DFT results

GGA-PBEsol predicts that Hf2Ti2C3N in R-3m has a formation energy of -1.2 eV per atom.
GGA-PBE predicts that KLiTa2O6 in R32 (remark: doubtful: it includes the strain energy of another functional's geometry) has a formation energy of -2.6 eV per atom.
PET-OMat-S (machine-learned potential) gives TaHf2NbC4 in Pmmm a formation energy of 0.1 eV per atom.
SevenNet-l3i5 (machine-learned potential) predicts that a sheet of SnCdSe2 has a formation energy of -0.4 eV per atom.
GGA-PBE gives Li3TlTe3 in Pm-3m a formation energy of -0.5 eV per atom.
GGA-PBEsol gives K4PCl in R-3m a formation energy of -0.8 eV per atom.
GGA-PBEsol gives SiTeO4 in Cmmm a formation energy of -1.6 eV per atom.
GGA-PBE gives ordered ZrSi0.75Ge0.25 in P2/m a formation energy of -0.6 eV per atom.
r²SCAN predicts that Ca2Hg2CSe in P-6 (remark: doubtful: it includes the strain energy of another functional's geometry) has a formation energy of -0.2 eV per atom.
MACE-MPA-0 (machine-learned potential) predicts that Fe2GaB2 in Cmmm has a formation energy of -0.3 eV per atom.
r²SCAN gives BaSrTi2O6 in Pm (remark: doubtful: it includes the strain energy of another functional's geometry) a formation energy of -3.4 eV per atom.
In experiments on ZrO2 (phase not stated), the formation enthalpy is -1097.5 kJ/mol (single crystal, 298.15 K, combustion calorimetry). optB88-vdW predicts that cubic ZrO2 in Fm-3m (remark: doubtful: it includes the strain energy of another functional's geometry) has a formation energy of -3.7 eV per atom.